DFT results

Q: What does DFT (PBEsol) give for MoPt12 [Im-3]?
A: The density of states within about 0.4 eV of the Fermi level is 1.101 states/eV per atom.

Task: estimate the TM result for VPt2S2Se4 [No. 164] (spin-polarized, FM).
Answer: density of states within about 0.4 eV of the Fermi level 0.448 states/eV per atom, spin polarisation near the Fermi level 63.53 % and largest spin moment on one atom 1.481 μB

Q: What does rev-vdW-DF2 give for ScICl [No. 1] (-0.75% isotropic strain within the (001) plane) (remark: doubtful: the average over energy may be far from the value at the Fermi level itself, and can even change the other way)?
A: The density of states within about 0.4 eV of the Fermi level is 0.689 states/eV per atom.

Q: What does DFT (PBEsol) give for pentlandite-type Co9Se8?
A: The density of states within about 0.4 eV of the Fermi level is 0.537 states/eV per atom.

Task: estimate the SCAN+rVV10 result for Hf4Ni4BiSb3 [No. 42].
Answer: density of states within about 0.4 eV of the Fermi level 0.566 states/eV per atom

Task: estimate the DFT (r2SCAN) result for CrGeAl2 [No. 139] ([100], [001] shear strain component = +3.6%).
Answer: density of states within about 0.4 eV of the Fermi level 0.385 states/eV per atom and largest spin moment on one atom 2.605 μB

Q: What does DFT (r2SCAN) give for Hf2TaCo9 [No. 166] (+2.25% isotropic strain within the (0001) plane)?
A: The density of states within about 0.4 eV of the Fermi level is 1.406 states/eV per atom, the energy relative to the unstrained cell is 16.68 meV/atom and the mean in-plane stress, positive in tension is 9.353 GPa.

Task: estimate the DFT (r2SCAN) result for CeIr3 [No. 166] (uniaxially strained by -0.8% along [11-20]) (remark: doubtful: the cells may differ in a second way, such as a distortion that only some of them made, so their differences needn't come from the stated change).
Answer: density of states within about 0.4 eV of the Fermi level 1.418 states/eV per atom, energy relative to the unstrained cell 0.956 meV/atom and uniaxial stress, positive in tension -0.809 GPa

Task: estimate the r2SCAN+D3(BJ) result for tantalum(IV) sulfide [No. 187].
Answer: density of states within about 0.4 eV of the Fermi level 0.615 states/eV per atom

Task: estimate the GAM result for Sc3Li4Si4 [Immm].
Answer: density of states within about 0.4 eV of the Fermi level 0.255 states/eV per atom

Q: What does BEEF-vdW give for Ba4Pd4Li3CdZn4 [No. 160]?
A: The density of states within about 0.4 eV of the Fermi level is 0.560 states/eV per atom.

Q: What does DFT (PBEsol) give for TiPdGe [Pnma] (-1.5% biaxial strain in the (100) plane, other dimensions held)?
A: The density of states within about 0.4 eV of the Fermi level is 0.430 states/eV per atom, the energy relative to the unstrained cell is 9.441 meV/atom and the mean in-plane stress, positive in tension is -6.703 GPa.